DFT results

## MoMnS4 (space group P2/m, #10)
HSE06 hybrid DFT results
calculated band gap: 0.00 eV

## AgCu2Pt (space group P-6m2)
DFT-LDA results
formation energy from the elements: 0.01 eV atom⁻¹